Computed values

Crystal	Symmetry	Method	V/N [A^3/atom]
MgCN2	I-42d, no. 122	r2SCAN+rVV10	13.5